Computed values

DFT (PBE) gives La2MnAlO6 in P4/mmm (at 5 GPa) (remark: doubtful) a spin polarization ratio near the Fermi energy of -36.97 % and a largest atomic spin magnetic moment of 3.158 μB. PET-OMAD-S (machine-learned potential) predicts that LuZn₃PAs₂ in P-6m2, no. 187 (uniaxial strain ∥ [0001]: +1%) has an energy difference ΔE with respect to the unstrained lattice of 1.223 meV per atom and a tension-positive uniaxial stress of 1.563 GPa. DFT (PBEsol) predicts that HgZnSeTe in P3m1, no. 156 (remark: without LO-TO splitting) has a maximum zone-center phonon frequency (no LO-TO splitting) of 176 cm-1. DFT (PBE) gives L10 AuAg in P4/mmm (-0.5% biaxial strain in the (100) plane) a mean density of states in a window of roughly ±0.2 eV centred on EF of 0.248 states/eV per atom, an avg. Fermi velocity vF of 11.35 10⁵ m/s, an energy difference ΔE with respect to the unstrained lattice of 0.549 meV per atom and an average in-plane stress (tensile positive) of -0.966 GPa. PET-OMat-S (machine-learned potential) predicts that Co2Ni3Si10 in Immm has a GH of 48.81 GPa, a VRH Young's modulus of 131.9 GPa, a Poisson's ratio νH in the Hill approximation of 0.351, a longitudinal sound velocity vl (polycrystalline) of 6.600 km s⁻¹, an aggregate shear-wave velocity VS of 3.159 km s⁻¹ and a Debye temperature from elastic constants of 449.7 K. DFT (r2SCAN) predicts that cubic lanthanum cobaltite in Pm-3m, no. 221 (at a pressure of 7.5 GPa) has a mean density of states in a window of roughly ±0.2 eV centred on EF of 0.791 states/eV per atom and a spin polarization ratio near the Fermi energy of -80.53 %. optB88-vdW predicts that WMoS₃Se in P3m1, no. 156 (under biaxial strain of +1% in the (0001) plane) has a harmonic mean of the directional hole effective masses of 0.741 m0, an energy difference ΔE with respect to the unstrained lattice of 3.086 meV per atom and an average in-plane stress (tensile positive) of 2.559 GPa. optB88-vdW predicts that cadmium zinc oxide (Cd₅ZnO₆) in P-6m2, no. 187 (remark: doubtful) has a mean density of states in a window of roughly ±0.4 eV centred on EF of 0.045 states/eV per atom. DFT (PBE) gives zinc sulfide in P3m1, no. 156 (under biaxial strain of +2.4% in the (0001) plane) an electron band mass of 0.16 m0. In experiments on unstrained ZnS (hexagonal (C6v)), the electron mass is 0.28 m_e (single crystal). MACE-MPA-0 (machine-learned potential) gives thallium calcium chloride in Pm-3m, no. 221 a GH of 10.89 GPa, a VRH Young's modulus of 28.37 GPa, a C11 of 51.94 GPa, a C12 of 9.86 GPa, a C44 of 6.78 GPa and a Poisson's ratio νH in the Hill approximation of 0.302. DFT (PBEsol) predicts that CdZnO2 in Pmn21 (Pm order with 50% unlike pairs) has a volume of 13.8 Å^3/atom. DFT (PBE) gives copper barium hydride (CuBaH₃) in Pm-3m, no. 221 (remark: doubtful) a mean density of states in a window of roughly ±0.2 eV centred on EF of 0.063 states/eV per atom.